Simulation summary

## cubic LaPbAlNbO6 [F-43m]
LAK results
density of states N(E) averaged over approximately EF ± 0.2 eV: 0.540 states/eV per atom

## KNbCl6 [F-43m], +1.6% biaxial strain in the (001) plane
HSE06 results
theoretical E_gap: 3.03 eV

## tetragonal KLaSn2O6 [I-42m]
MACE-MPA-0 (machine-learned potential) results
formation enthalpy: -2.24 eV/atom

## hexagonal niobium carbide (NbC) [P63/mmc], at 10 GPa
r²SCAN results
density of states N(E) averaged over approximately EF ± 0.2 eV: 0.415 states/eV per atom
average Fermi velocity: 6.329 10⁵ m/s